At the GFN1-xTB (tight binding) level, Re1 Se8 W3 (space group Pmm2, #25) shows a DOS near E_F (about ±0.4 eV) of 0.227 states/eV per atom. At the PBE0@PBE level, Ca1 F4 Mg1 (space group P4/mmm, #123) (under biaxial strain of +2% in the (100) plane, other dimensions fixed) shows a calculated min. direct gap of 8.983 eV. At the DFT (PBE) level, Fe4 Sr1 Zr1 (space group F-43m, #216) (FM ordering) (remark: doubtful) shows a DOS near E_F (about ±0.2 eV) of 1.185 states/eV per atom and a degree of spin polarisation around E_F of -31.54 %. At the AM05 level, Fe2 Ni5 Pt1 (space group P4/mmm, #123) shows a DOS near E_F (about ±0.2 eV) of 0.815 states/eV per atom, a degree of spin polarisation around E_F of -60.86 % and a highest spin moment of any atom of 2.915 μB. At the PBEsol+D3(BJ) level, a freestanding sheet of boron nitride shows an electron affinity (EA) of 1.23 eV. At the DFT (r2SCAN) level, La2TiRuO6 (space group P4/mmm) shows an a-axis lattice constant of 3.977 angstrom, a cell length c of 7.783 angstrom, a ρ of 7.053 g/cm^3, a mean nearest-neighbour (NN) spacing of 2.101 angstrom, a distance from titanium to the closest atom in its first coordination shell of 1.888 angstrom and a longest Ti–neighbour distance in the first coordination sphere of 1.988 angstrom. According to PET-OMat-S (machine-learned potential), Cu1 Li1 S1 (space group P4/nmm, #129) has an atomic volume of 14.5 Å³/atom. According to rVV10, Sn1 Te2 Zn1 (space group P-6m2, #187) has a formation energy from the elements of -0.15 eV per atom. At the DFT (PBEsol) level, BaLa2ZrO6 (space group P21/c) (-1% uniaxial strain along [010]) shows an a-axis lattice constant of 10.17 angstrom, a unit-cell parameter b of 5.475 angstrom, a cell length c of 6.026 angstrom, a ρ of 5.964 g/cm^3, a mean nearest-neighbour (NN) spacing of 2.207 angstrom and a distance from oxygen to the closest atom in its first coordination shell of 2.080 angstrom. At the DFT (r2SCAN) level, Co8 Cu1 Nb1 Ti2 (space group Pmm2, #25) (biaxial ε_∥ = +2%, (001) plane) shows a longest Co–neighbour distance in the first coordination sphere of 2.771 angstrom and a strain perpendicular to the (001) plane of -1.850 %. At the DFT (PBEsol) level, zinc-blende cadmium monosulfide (space group F-43m, #216) (biaxial ε_∥ = +0.75%, (110) plane) shows a hole effective mass (harmonic mean over directions) of 0.269 m_0, a strain energy per atom of 0.573 meV atom⁻¹ and a mean in-plane stress σ_∥ (positive = tensile) of 0.683 GPa. Measurements on unstrained CdS (P63mc) find a hole mass of 0.8 m_e (300 K). According to MACE-MPA-0 (machine-learned potential), Fe1 Mn1 Ni5 Pt1 (space group Imma, #74) has an isotropic shear modulus μ (Hill approximation) of 100.1 GPa, an E_VRH of 258.2 GPa, a highest zone-center phonon frequency of the computed cell of 266.6 cm⁻¹, a relative energy vs. Amm2 ordering of 3.159 meV atom⁻¹, a ν (Hill average) of 0.290 and a polycrystalline longitudinal sound velocity of 5.710 km s⁻¹. According to r2SCAN+rVV10, Ag2 Al1 Mg1 (space group Fm-3m, #225) has a DOS near E_F (about ±0.2 eV) of 0.196 states/eV per atom and a mean magnitude of the group velocity on the Fermi surface of 13.75 10⁵ m/s. According to PBE0@PBE, aluminum orthotantalate (space group I-4m2, #119) has a calculated electronic band gap of 4.80 eV. According to DFT (PBEsol), C4 Ge1 Si9 (space group Cm, #8) (biaxial ε_∥ = +1%, (100) plane) has a DOS near E_F (about ±0.4 eV) of 0.135 states/eV per atom, a strain energy per atom of 2.458 meV atom⁻¹ and a mean in-plane stress σ_∥ (positive = tensile) of 2.804 GPa. At the MACE-MPA-0 (machine-learned potential) level, strontium zirconium trioxide (space group Imma, #74) shows a formation energy from the elements of -3.40 eV per atom. Experiment gives SrZrO3 (Pnma) a formation enthalpy of -1767.3 kJ/mol (298 K). At the GFN1-xTB (tight binding) level, NbMo3S4Se4 (space group P3m1) (+4.5% biaxial strain in the (0001) plane) (remark: doubtful: it relaxed to a cell whose proportions differ from the given one's by over 8%) shows a calculated electronic band gap of 0.00 eV. At the DFT (PBEsol) level, Nb1 Si4 W1 (space group Amm2, #38) (biaxial ε_∥ = -1.2%, (010) plane) shows a calculated electronic band gap of 0.00 eV. According to DFT (PBE), cubic double perovskite barium yttrium niobate (in the unit cell of Ba2ScNbO6) has a mean nearest-neighbour (NN) spacing of 2.182 angstrom and a mean distance between the yttrium site and the 6 closest atoms of 2.176 angstrom. According to rev-vdW-DF2, Ba2 Ca1 Re1 S6 (space group I4/m, #87) (under uniaxial strain of -2% in the [001] direction) has a DOS near E_F (about ±0.2 eV) of 0.487 states/eV per atom. According to PET-OMAD-S (machine-learned potential), C2 Hf3 N2 V1 (space group R3m, #160) has a single-crystal elastic constant C44 of 185.0 GPa, a ν (Hill average) of 0.230, a polycrystalline longitudinal sound velocity of 6.218 km s⁻¹, a transverse elastic wave velocity in the polycrystal of 3.682 km s⁻¹ and a Debye temperature (elastic) of 545.4 K. At the DFT-LDA level, As1 Ga1 In2 P2 (space group P3m1, #156) shows a calculated electronic band gap of 0.36 eV. At the DFT (r2SCAN) level, Cr1 Ga6 La1 Sc1 (space group F-43m, #216) shows a net magnetization of 0.25 μB/atom. At the DFT (PBE) level, As8 Ge1 Si4 Sn1 (space group Pm, #6) shows an average first-shell bond length around the As site of 2.462 angstrom.